DFT results

r²SCAN+rVV10 predicts that the band of the Si-O stretch of OH bonded to Hf and Si (mixed with the torsion of OH bonded to Si; 2 modes per cell) at the reacting site before the step Hf-O-H* + HfCl4 → Hf-O-HfCl3* + HCl (earlier: HfCl4 binds at O-H and loses Cl as HCl, then H2O replaces the grafted group's Cl with OH, releasing HCl (three times)) on α-cristobalite SiO2(101) with a single-silanol density of 4.9 nm⁻² (A_cell = 1.6 nm²) has an avg. bond length (stretching bonds) of 1.668 Å, a Cartesian IFC between the bonded atoms in the bond direction of 19.9 eV/Å² and a relative weight of the specified vibration in the band of 47 %.